First-principles data

Formula	Symmetry	System	Method	Remark	Result
Ga-Zn-O in the amorphous phase (Ga:Zn at. ratio 2:1)	-	O atom (neighbours Ga at 1.89 Å (which has 4 O), Ga at 1.91 Å (5 O), Ga at 1.98 Å (5 O), Zn at 2.12 Å (4 O); 3.74 Å from the defect) at an O vacancy (charge +2; the missing O was bonded to 2 Ga and 1 Zn; nearest metals Zn at 2.2 Å, Ga at 2.9 Å, Ga at 3.4 Å, Ga at 3.4 Å and Zn at 3.4 Å)	r2SCAN	not checked against measurements; a learned potential made the glass; includes a lasting rearrangement of the glass; without the cell's charged background, about 0.2 eV higher per unit of positive charge; with the core hole its sign may differ	initial-state contribution to the O 1s binding energy shift from the average over O atoms in the defect-free film 0.04 eV; defect-induced initial-state shift in the O 1s binding energy of the same atom -1.16 eV
ordered Hf0.5Zr0.5O2	Pc	pair made of a tungsten dopant on a hafnium site and a carbon dopant on an oxygen site, polar orthorhombic phase, Hf and Zr in alternate (001) planes, charge +1, spin 1/2, on the O site with 2 Hf and 1 Zr at a mean 2.11 Å, about C1 symmetry, nucleus: W with 1 C at 1.85 Å and 6 O at 1.99 to 2.28 Å, part of the defect, 1.85 Å from the atom with the most spin	HSE06	transition-metal guests' couplings missed their lab check; this charge is never the stable one; the orbital term is left out, and may be large; the isotropic part lacks core polarization; in a test radical the isotropic part was over 25% off the all-electron value	anisotropic ¹⁸³W hyperfine coupling constant b (A∥ = a + 2b) -9.18 MHz
reaction of adsorbed cyclo[CH(O)CH2CH2CHCHCH2CH2CH] with adsorbed O to adsorbed cyclo[CCH(O)CH2CH2CHCHCH2CH2] and OH on Ir(100)	-	-	harmonic transition-state theory on RPBE//rev-vdW-DF2	-	log10 of the forward rate constant in s⁻¹ at 200 °C, per site at unit coverages 6.6; log10 of the forward rate constant in s⁻¹ at 300 °C, per site at unit coverages 7.7; log10 of the forward rate constant in s⁻¹ at 400 °C, per site at unit coverages 8.5; log10(k_rev/s⁻¹) at 300 °C, per site at unit coverages 0.2
Ge (Fd-3m) doped with 1.56 at.% substitutional V (6.8×10²⁰ cm⁻³)	-	periodic array of neutral dopants, at the undoped r2SCAN lattice, no spin-orbit coupling, conduction band edge taken at L	LAK on r²SCAN geometries	not checked against measurements	average energy of the spin-minority V d-derived level within the conduction band, referenced to the valence-band maximum 1.98 eV; minority-spin V d conduction-band level bottom above the VBM 1.55 eV; E_top(V d, minority spin, in CB) − E_VBM 2.59 eV; occupancy of the minority-spin V d level in the conduction band 0.0 %; V character of the minority-spin V d resonance in the conduction band 30 %
V_Si near the SiO2/Si(111) interface	-	8.0 Å into the Si from interface 1, at a site bonded to 4 Si	TASK	one site in one model; one charge is only metastable; the same calculation in HSE06 missed its lab check	defect level (+2/+1) above E_V of silicon -0.47 eV; defect level (+1/0) above E_V of silicon -0.24 eV
Ru (ruthenium)	P6_3/mmc	cleavage fracture on a (0001) plane decorated with W_Ru substitutional defects, 3.95 W per nm² or 1 per 4 primitive cells of the plane, neutral cell, cut between atomic planes 2.13 Å apart	RPBE on rescaled r²SCAN geometries	the same calculation in r2SCAN missed its lab check	change in relaxed work of separation per W atom (bulk-to-surface segregation energy, negative if embrittling) 0.22 eV; relative change in relaxed work of separation with respect to the pure crystal 2.7 %
Si(OEt)4 adsorbed on Ge(100)-(2×1), with one OH and one H on each dimer, and every OH on the same side of the row	-	coverage 0.78 per nm², intact	r²SCAN+rVV10	-	O-H(surf)···O hydrogen bond length (shortest, H···O) 1.80 angstrom; maximum change in C–O bond length upon adsorption 0.026 angstrom
3C-SiC (F-43m) at a substitutional Se doping level of 7.6×10²⁰/cm³ (1.56% of C sites)	-	periodic array of neutral dopants, at the undoped r2SCAN lattice, no spin-orbit coupling	LAK on r²SCAN geometries	not checked against measurements	energy of the lowest split conduction-band-edge level in the doped crystal relative to the undoped edge -0.505 eV; unfolded spectral weight of the lowest component of the split conduction band minimum 31 %; E(2nd-lowest split CBM level, doped) − E_CBM(undoped) -0.006 eV; spectral weight of the second-lowest level of the split conduction band edge 66 %
amorphous InGaZnO4 (cooled at 3 K/ps)	-	Zn atom (bonded to 4 O at 1.96 to 2.03 Å), defect-free, quenched sample 6	HSE06 on r²SCAN geometries	such values missed their lab check; a learned potential made the glass	⁶⁷Zn NMR quadrupolar coupling parameter C_Q 8.4 MHz
H interstitial in 3:1:2 (In:Al:Zn) amorphous In-Al-Zn oxide	-	154-atom sample no. 5, Fermi level at the conduction band minimum, against ½H2	HISS	a learned potential made the glass; not checked against measurements	lowest defect formation energy over all sites, charge state +1 -0.64 eV; E_form at the most stable site (q = -1, hydride only for q = -1) 0.46 eV; E_form at the most stable site (OH beside 2 trapped e⁻, q = -1) -0.04 eV
pre-reactive complex for gas-phase ligand exchange between ScBr3 and SiH2I2 to form ScBr2I and SiH2BrI	-	singlet	PBE0-D3(BJ)//ωB97X-D3(BJ)	not checked against measurements	relative enthalpy ΔH at 298 K (isolated reactants taken as zero) -74.5 kJ/mol
surface step HI* + O* → OH* + I* over Al-terminated Ni2Al3(10-11)	-	-	RPBE//rev-vdW-DF2	-	activation energy relative to the separately adsorbed reactants 0.20 eV
interstitial O near the interface of amorphous Al2O3 on monolayer MoS2	-	0.4 Å into the monolayer MoS2 from interface 1, bonded to 1 S at charge 0, bonded to 2 Al + 1 H at charge -2	HISS	one site in one model; one charge is only metastable; includes a wider rearrangement of the stack; the defect moves or rebonds away from this site; not converged with the cell's size; its depth differs with its charge; the same calculation in HSE06 missed its lab check	0/-1 transition energy above the valence-band top of single-layer MoS2 3.64 eV; 0/-2 transition energy above the valence-band top of single-layer MoS2 2.51 eV
gas-phase reaction CH3CH2NCH2 → C2H4 + CH2NH	-	-	RPBE//PBE0-D3(BJ)	not checked against measurements	ΔH_r(T = 298 K) 71.4 kJ/mol
amorphous In-Ga-Zn oxide (In:Ga:Zn = 1:3:2)	-	O atom (bonded to 2 Ga and 2 Zn; 3.58 Å from the defect) at an O vacancy (charge 0; the missing O was bonded to 1 In, 2 Ga and 1 Zn; nearest metals In at 1.6 Å, Ga at 2.0 Å, Zn at 2.1 Å, Ga at 2.2 Å and Zn at 3.6 Å)	HSE06 on r²SCAN geometries	such values missed their lab check; a learned potential made the glass	C_Q(¹⁷O) 3.08 MHz
In-Zn-O in the amorphous phase (In:Zn at. ratio 1:2)	-	O atom (bonded to 4 Zn at 1.90 to 2.12 Å), defect-free, quenched sample 4	r2SCAN	such values missed their lab check; a learned potential made the glass	C_Q(¹⁷O) -3.02 MHz; quadrupolar asymmetry 0.28